Simulation summary

crystal  space group  case  theory  mean distance to the nearest neighbour [Å]  height between the outermost atoms [Å]  mean spacing of the layers [Å]
Br2 Pb1  Cmce, #64  atomically thin sheet, 4 layers  rev-vdW-DF2  3.052  22.95  6.513